Calculated properties

MnCl2(10-14), reaction Mn* + Cl* + CH3SH(g) → Mn(SCH3)* + HCl(g) at a top Mn atom (originally bonded to 5 Cl), surface area of 1.58 nm² per cell by HSE06-D3(BJ)//r²SCAN+rVV10 (remark: not checked against measurements) => ligand-uptake reaction energy 0.27 eV
α-alumina [R-3c, #167], complex of Hf substituting for Al and a vacant Al site, charge 0, spin 1, about C1 symmetry, nucleus: Hf with 6 O at 1.90 to 2.25 Å, part of the defect, 3.48 Å from the atom with the most spin by r²SCAN on HSE06 geometries (remark: the isotropic part lacks core polarization) => isotropic hyperfine coupling constant of ¹⁷⁷Hf -0.82 MHz, dipolar ¹⁷⁷Hf hyperfine coupling constant T (A∥ = a_iso + 2T) 0.05 MHz
transition state of the gas-phase reaction Hf(N(CH3)2)3Cp + HOSiH2OSiH2OH → Hf(OSiH2OSiH2OH)(N(CH3)2)2Cp + HN(CH3)2, singlet path; path: direct proton transfer from the second OH; second reactant: a molecular model of a pair of neighbouring silanols; surface modeled: silica by ωB97X-D3(BJ) => breaking hafnium–nitrogen bond distance 2.14 angstrom, Hf-N Mayer bond order (breaking bond) 0.81, H-O distance (shorter breaking bond) 0.99 Å, H-O Mayer bond order (shorter breaking bond) 0.84, H-O distance (longer breaking bond) 1.02 Å, H-O Mayer bond order (longer breaking bond) 0.75
a single Ru adatom on Ag(111) under 1.5% of biaxial compression by r²SCAN+rVV10 => distance to the closest Ag atom at the energetically most favorable site 2.68 angstrom, height h at the preferred adsorption site, above the top atom of the clean surface 2.02 angstrom, Bader charge in the ground-state adsorption site 0.17 e, Hirshfeld spin moment (absolute value) of the adsorbed atom at its global-minimum adsorption site 2.85 μ_B, hcp versus fcc hollow energy difference, hcp minus fcc 0.012 eV
hydroxylated monoclinic HfO2(-111), with 2.3 terminal OH and 2.3 bridging OH per nm², band of the O-H stretch of hydrogen-bonded OH bonded to two Hf (one mode per cell) at the reacting site after the step O-H* + HfCp2Cl2 → O-Hf(C5H5)2Cl* + HCl, 1.3 nm² cell by rev-vdW-DF2 (remark: the product may have lower forms) => average length of the stretching bonds 0.994 angstrom
amorphous indium zinc oxide with an atomic In:Zn ratio of 1:2, O vacancy holding two H (charge +2) by r2SCAN (remark: not checked against measurements; a learned potential made the glass; with the core hole its sign may differ) => 1σ scatter of initial-state O 1s core-level binding-energy shifts over 7 sites, each averaged over the O (excluding hydroxyl O) within 4 Å of the defect, with respect to the same atoms in the defect-free structure 0.03 eV
the reaction CHNH2* → CNH2* + H* on Al-terminated Ni2Al3(10-11) by RPBE//rev-vdW-DF2 => Ea from the adsorbed reactant 1.61 eV
wurtzite AlN [P63mc], Sc on Al's site next to Zr on Al's site, in its lowest form at each charge by HSE06 (remark: its two charges lie on unlike sites or axes; not checked against measurements) => donor level (+1/0) above Ev 4.34 eV, pressure coefficient of the energy separation from the VBM up to the (+1/0) level 12 meV/GPa, pressure coefficient of the depth of the (+1/0) charge transition level below the conduction band edge 32 meV/GPa
amorphous 2:3:1 indium-gallium-zinc oxide, Zn atom (with a share of the trapped electrons; neighbours O at 1.90, 1.96 and 2.08 Å; nearest metal Zn at 2.62 Å; 3.04 Å from the defect) at interstitial H (charge -1; as a hydroxyl; nearest metals Ga at 2.3 Å, In at 2.8 Å, In at 2.8 Å, In at 2.9 Å and Ga at 2.9 Å) by HSE06 ΔSCF on r²SCAN geometries (remark: not checked against measurements; a learned potential made the glass; metals trap two of the electrons, and in HSE06 such forms are almost never as stable as charge +1; includes a lasting rearrangement of the glass; without the cell's charged background, about 0.2 eV higher per unit of positive charge) => Zn 2p core-level shift (CLS) from the mean Zn binding energy in the pristine film 0.18 eV
amorphous 1:1:4 indium-gallium-zinc oxide, Zn atom (bonded to 4 O; 2.75 Å from the defect) at interstitial H (charge -1; as a hydroxyl; nearest metals Zn at 2.5 Å, Zn at 2.5 Å, Zn at 2.5 Å, Zn at 2.8 Å and Ga at 3.2 Å) by r2SCAN (remark: not checked against measurements; a learned potential made the glass; it may ionize in a larger cell; metals trap two of the electrons, and in HSE06 such forms are almost never as stable as charge +1; without the cell's charged background, about 0.2 eV higher per unit of positive charge; with the core hole its sign may differ) => initial-state Zn 1s binding energy relative to the average for zinc in the defect-free film -0.09 eV, initial-state contribution to the Zn 1s binding energy shift, referenced to the same atom with no defect present 0.00 eV
the aqueous cleavage of the Si-Si bond of SiH(NH2)2-SiH3 (a cluster model of silicon-rich nitride) by HF, 3 further explicit waters, etchant at 1 mol/L, associative path by LC-ωPBE-D3(BJ)/SMD//B3LYP-D4 (remark: this method missed its lab check; probably overstates the barrier, as another protonated group would leave first) => effective activation Gibbs energy at 25 °C (maximum rise above the lowest preceding minimum, reactants included) 61.3 kJ/mol, base-10 logarithm of the per-bond Eyring rate in s⁻¹ at 25 °C and an etchant concentration of 1 mol L⁻¹ 2.1
amorphous indium gallium oxide with an atomic In:Ga ratio of 1:1, Ga atom (neighbours O at 1.85, 1.86, 2.04 and 2.12 Å; H at 1.67 Å; nearest metal Ga at 3.10 Å; 1.67 Å from the defect) at an O vacancy holding two H (charge +2; as one H on metal and a hydroxyl; the missing O was bonded to 2 In and 2 Ga; nearest metals Ga at 2.0 Å, In at 2.3 Å, Ga at 2.3 Å, In at 3.0 Å and In at 3.3 Å) by HSE06 ΔSCF on r²SCAN geometries (remark: not checked against measurements; a learned potential made the glass; without the cell's charged background, about 0.2 eV higher per unit of positive charge) => Ga 2p core-level shift (CLS) from the mean Ga binding energy in the pristine film 0.15 eV
3C-SiC [F-43m], Mn on Si's site, 3C polytype, charge +1, spin 1, about Td symmetry, nucleus: Si with 4 C at 1.88 to 1.89 Å, 5.34 Å from the atom with the most spin, mean of 12 alike by DD-PBE0 on HSE06 geometries (remark: may be spin-contaminated; the isotropic part lacks core polarization) => isotropic hyperfine interaction with the ²⁹Si nucleus -0.61 MHz, b(²⁹Si) (A∥ = a + 2b) -0.10 MHz
surface-fluorinated β-Ga2O3(010), 11.6 F nm⁻², ligand transfer F* + SnCl4 → Cl* + SnFCl3, which hands Cl to a top Ga atom (originally bonded to 3 F and 2 O), surface area of 1.37 nm² per cell by rev-vdW-DF2//r²SCAN+rVV10 (remark: r2SCAN+rVV10 missed its lab check on barriers; a higher saddle may lie on the way; a lower path may exist; a more strongly bound state lies off this path; the barrier may be largely the molecule's release from another site; the surface is metastable, as it has a lower form) => overall energy barrier, desorption included (largest energy rise from any state to any later state) 1.06 eV
zinc-blende GaP [F-43m], Mg on Ga's site next to Si on Ga's site, charge 0, Cs symmetry, further mode above the host's phonon bands: the 2nd highest of 3, largest on a Mg with 4 P as neighbours by r2SCAN => harmonic wavenumber 416 cm-1
oxidation of the Ge–Si bond in SiGe (modeled by the cluster Ge(SiH3)(OH)2-SiH3) by H2O2 combined with HCl in aqueous solution, 3 further explicit waters, etchant at 1 mol/L, its parts already together, a second alternative to the lowest path found, multistep oxidation by LC-ωPBE-D3(BJ)/SMD//B3LYP-D4 (remark: this method missed its lab check; ωB97M-V's barriers for Ge and SiGe are far above those from measured etch rates) => effective activation Gibbs energy at 25 °C (maximum rise above the lowest preceding minimum, reactants included) 105.3 kJ/mol
P substituting for Ni at the coincidence interface of Si-terminated NiSi2(111) with Si-terminated 3C-SiC(111), substituting on the most open Ni site, one solute atom per 1.13 nm², matched at 9:13 surface cells, rotated by 13.9°, SiC strained by 2.9% and 2.9% by r2SCAN (remark: not checked against measurements; an idealized interface, with no sites tried inside the SiC) => bulk-to-segregation-site energy difference for the solute, substitutional in bulk NiSi2 as reference (negative = exothermic segregation) -0.70 eV
Si0.5Ge0.5(100)-2×1 with 1 ML of Cl (one on every dimer atom), C atom (in C8H24HfN4; bonded to 3 H and N; C-N 1.48 Å; one of 2 alike) of reacted Hf(NMe2)4 (turned into C8H24ClHfN4 (with Cl from the slab, on Si)), 0.82 nm⁻² coverage by PBEsol ΔSCF on r²SCAN+rVV10 geometries (remark: not checked against measurements; one random arrangement of the alloy; other products may be lower) => C 1s binding-energy shift relative to gas-phase Hf(NMe2)4 (C bonded to 3 H and N), averaged over 8 atoms of this kind -0.44 eV
amorphous Ga-Zn oxide (Ga:Zn = 5:1), Ga atom (bonded to 4 O; to 5 O without the defect; 1.96 Å from the defect) at an O vacancy holding one H (charge +1; as H on metal; the missing O was bonded to 3 Ga; nearest metals Ga at 1.6 Å, Ga at 2.0 Å, Ga at 3.0 Å, Ga at 3.1 Å and Zn at 3.3 Å) by HSE06 on r²SCAN geometries (remark: such values missed their lab check; a learned potential made the glass; includes a lasting rearrangement of the glass) => C_Q (e²qQ/h) of ⁷¹Ga 13.2 MHz
indium segregated at the Cu(111)∥Ti(0001) coincidence interface, area per solute 0.66 nm², surface cell ratio 4:3, relative rotation 30°, residual Ti strain -0.6% / -0.6% by PBEsol (remark: the same calculation in r2SCAN missed its lab check; an idealized interface, with no sites tried inside the Ti; the conductor would break within itself first) => Rice-Wang change in work of separation per solute atom, solute on the Cu fracture surface (negative if embrittling) -1.06 eV
elementary step SiClOCH(CH3)2* → CH3CH(CH3)O* + SiCl* over Si/Ti-terminated C54-TiSi2(131) with lattice axes ordered a < b < c by harmonic transition-state theory on rev-vdW-DF2 (remark: this method missed its lab check on barriers) => log10(k1/s⁻¹), forward step, T = 200 °C 8.5, log10(k1/s⁻¹), forward step, T = 300 °C 9.3, log10(k1/s⁻¹), forward step, T = 400 °C 9.8, log10 kb (s⁻¹ per site, unit coverages) at 300 °C 8.8
first intermediate in the aqueous cleavage of the Si-O bond of Si(OSiH3)3-OH (a cluster model of SiO2) by water (helped by F⁻), 3 further explicit waters, etchant at 1 mol/L, associative path; at this point: adduct by B3LYP-D4/C-PCM => Si–O distance to the leaving group 1.684 angstrom
ruthenium monosilicide [Pm-3m, #221], uniaxial tension along [111] superimposed on a constant hydrostatic pressure of 4 GPa, other stress components relaxed, stress and strain relative to the hydrostatic state by r2SCAN (remark: past the first instability in r2SCAN) => σ_true at 10% tensile strain 18.4 GPa, σ_true at 12.5% tensile strain 20.7 GPa, σ_true at 15% tensile strain 22.1 GPa, σ_true at 17.5% tensile strain 22.9 GPa, σ_true at 20% tensile strain 23.3 GPa, σ_true at 22.5% tensile strain 23.5 GPa
amorphous HfF4, ligand transfer F* + SiCl(CH3)3 → Cl* + SiF(CH3)3, which hands Cl to a top Hf atom (originally bonded to 6 F), surface area of 1.39 nm² per cell by r²SCAN+rVV10 (remark: this method missed its lab check on barriers; one site of one small amorphous model) => Ea from the adsorbed state 0.62 eV, energy of the transition state relative to the isolated reactants -0.23 eV, Ea,rev (from the adsorbed products) 0.97 eV, overall energy barrier, desorption included (largest energy rise from any state to any later state) 0.99 eV
Ti2AlN [P63/mmc, #194], Ir substituting for Ti by PBEsol on r²SCAN geometries (remark: not checked against measurements) => dissolution energy of Ir with elemental bulk Ir and Ti as reference states 2.56 eV
a Si dangling bond (backed by three C) with added Cl near the interface of nitrided SiO2 on the polar faces of 4H-SiC, 0.7 Å into the 4H-SiC from interface 1, the Si face, (0001), of 4H-SiC against nitrided SiO2 by HSE06 (remark: one site in one model; shallow levels aren't counted; a lower structure may be missing) => stable charge state across the 4H-SiC band gap 0.00 e
anatase cell of 16 TiO2 units with B occupying 3 of the Ti sites and 1 of the interstitial sites, lowest-energy configuration found, zero stress, space group P1 by r²SCAN+rVV10 (remark: not checked against measurements) => mean titanium–ligand distance 1.928 angstrom, effective CN of Ti atoms 5.4, mean boron–ligand distance 1.397 angstrom, effective CN of B atoms 3.2
amorphous indium zinc oxide with an atomic In:Zn ratio of 2:1, O atom (neighbours Zn at 2.02 Å (which has 3 O), In at 2.16 Å (5 O), In at 2.20 Å (6 O), In at 2.24 Å (6 O); 3.2 Å from the defect) at interstitial H (charge -1; as H on metal; nearest metals Zn at 1.6 Å, Zn at 1.7 Å, In at 2.9 Å, In at 3.3 Å and Zn at 3.6 Å) by HSE06 on r²SCAN geometries (remark: such values missed their lab check; a learned potential made the glass; usually not the lowest form at this charge; includes a lasting rearrangement of the glass) => ¹⁷O QCC (C_Q) -2.05 MHz, EFG asymmetry parameter η 0.60
baddeleyite (zirconia), complex of Y substituting for Zr and a vacant O site, O site (3 × Zr, 2.05–2.16 Å), q = -1 by r2SCAN (remark: the vacancy's electrons may be shared out unevenly) => q_Bader(O) for one atom 2.2 Å from the defect center -1.39 e, q_Bader(O) for one atom 2.3 Å from the defect center -1.33 e, q_Bader(O) for one atom 2.4 Å from the defect center -1.33 e, q_Bader(O) for one atom 2.7 Å from the defect center -1.38 e, q_Bader(Zr) for one atom 2.7 Å from the defect center 2.15 e, q_Bader(O) for one atom 2.9 Å from the defect center -1.37 e
Si2N2O [Cmc21], Cu on Si's site, net spin 4 μB at charge +1 and 3 μB at charge 0 by r2SCAN (remark: one charge would lose its carrier to a band; such energies were too low in their lab check) => vertical emission energy for radiative electron capture at charge state +1 5.23 eV, vertical optical ionization energy, hole to the valence band, initial charge state +1 0.40 eV
gaseous Ti(C5Me5)(OMe)2, name: dimethoxo(pentamethylcyclopentadienyl)titanium by binary-encounter-Bethe (BEB) theory on Hartree-Fock orbitals with an ωB97M-V threshold (remark: not checked against measurements) => Maxwellian electron-impact ionization rate coefficient at Te = 2 eV 1.3e-15 m³/s, Maxwellian electron-impact ionization rate coefficient at Te = 3 eV 7.9e-15 m³/s, Maxwellian electron-impact ionization rate coefficient at Te = 5 eV 4.6e-14 m³/s
wurtzite gallium nitride, complex of P substituting for N and a F interstitial, net magnetization 1 μB (q = 0), 0 μB (q = -1) by HSE06 (remark: one charge is never the lowest (negative U)) => total mass-weighted distortion ΔQ (0/-1) 2.14 amu^½ Å, max. atomic displacement, 0/-1 0.22 angstrom